Ruddlesden-Popper SrLa2Al2O7 in I4/mmm; PBE0; theoretical E_gap 5.22 eV
thallium actinium telluride (TlAcTe2) in Fm-3m; HSE; theoretical E_gap 1.13 eV
Lu2TeO6 in P321; DD-r2SCANH with spin-orbit coupling; theoretical E_gap 6.45 eV
potassium silver sulfide (KAgS) in P4/nmm; r²SCAN; theoretical E_gap 1.14 eV
Li5B6C6 in P-31m; GGA-PBE; theoretical E_gap 0.00 eV
disodium dithionate in P21/c; GGA-PBE; theoretical E_gap 5.16 eV
TiTaMoB7 in R-3m; r²SCAN; theoretical E_gap 0.00 eV
ordered PI3.5Cl2.5O3 in P1; HSE; theoretical E_gap 2.45 eV